Calculated properties

Ca₂Al₃InO₈ (space group Pm) by r²SCAN => static dielectric constant ε0 11.4
B₆P₂AsSb₃ (space group P3m1) by PET-OMat-S (machine-learned potential) => lowest q = 0 optical phonon frequency ν_opt (minus sign if imaginary) 62.58 cm⁻¹
NaAgAsCl₆ (space group C2) by r²SCAN (remark: without LO-TO splitting) => highest optical phonon frequency at Γ 299 cm⁻¹
VPd₂ (space group Immm), uniaxially strained by -1.6% along [001] by MEAM (force field) => lowest q = 0 optical phonon frequency ν_opt (minus sign if imaginary) 134.5 cm⁻¹
La2Au (space group Fm-3m) by HSE06 (remark: without LO-TO splitting) => highest optical phonon frequency at Γ 84 cm⁻¹
Hf₂SiO (space group P6₃/mmc) by MS2 => ΔHf -1.40 eV/atom
NbB₄ (space group Immm) by r²SCAN => mean density of states in a window of roughly ±0.2 eV centred on EF 0.292 states/eV per atom
Hg₅S₃Te₂ (space group Imm2) by PBEsol (remark: without LO-TO splitting) => highest optical phonon frequency at Γ 265 cm⁻¹
Zr₄Nb₃VW₄ (space group P2/m) by PET-OMAD-S (machine-learned potential) => polycrystalline shear wave velocity 2.010 km/s, θD^el 255.9 K
TiAl₂ (space group Cmmm), shear strain of +6.75% between the [100] and [001] directions by LDA => lowest q = 0 optical phonon frequency ν_opt (minus sign if imaginary) 222.3 cm⁻¹
GaB₃Sb₂As₂ (space group Cm), uniaxially strained by -2% along [010] by PET-OMAD-S (machine-learned potential) => cell volume per atom 17.5 Å3/atom
CdHfSb (space group P4/nmm), lattice fixed to that of ZnHfSb by r²SCAN => mean density of states in a window of roughly ±0.2 eV centred on EF 0.354 states/eV per atom
L10 VIr (space group P4/mmm), +3.6% shear strain between [110] and [001] by HSE06 => theoretical energy band gap 0.00 eV
TiNbPt₆ (space group P4/mmm) by vdW-DF-C09 => theoretical energy band gap 0.00 eV
MgZn₂Se₂Te (space group P3m1) by HSE06 => theoretical minimum direct energy gap 1.457 eV
AlAu3 (space group Pm-3m) by PBEsol (remark: without LO-TO splitting) => highest optical phonon frequency at Γ 170 cm⁻¹
TaWTi₂C₄ (space group R3m) by PBEsol => c33 538.8 GPa, c44 235.5 GPa, ν_VRH 0.226, longitudinal sound velocity vl (polycrystalline) 7.590 km/s, polycrystalline shear wave velocity 4.517 km/s, θD^el 685.5 K
HfTi₂GeC₄ (space group P3m1) by PBEsol (remark: doubtful) => average high-frequency dielectric constant 18.68, orientation-averaged phonon thermal conductivity at 300 K 29.62 W/(m·K), phonon thermal conductivity perpendicular to the c-axis at 300 K 39.63 W/(m·K), lattice thermal conductivity parallel to c (300 K) 9.595 W/(m·K), Tr(κL)/3 at 300 K with zero isotopic mass variance 32.97 W/(m·K), n∞ (orientational average) 4.322
Ba2Bi2O2S3 (space group C2/m), -1.5% biaxial strain in the (100) plane by r²SCAN => cell volume per atom 24.5 Å3/atom
Ta₃GaC (space group Cmcm) by OFR2 => theoretical energy band gap 0.00 eV
CsInBr₃ (space group Imm2), (001) biaxial strain, ε = -1.5% by r²SCAN => static dielectric constant ε0 5.0
Ru2Ge3 (space group P-4c2) by rev-vdW-DF2 => theoretical minimum direct energy gap 0.394 eV [experimental value: band gap 0.34 eV (high-temperature, thermal gap)]
BaAgSn (space group P4/nmm) by r2SCAN+SOC => cell volume per atom 31.7 Å3/atom
SnZn3TeSe3 (space group Pm) by PBEsol => static dielectric constant ε0 14.4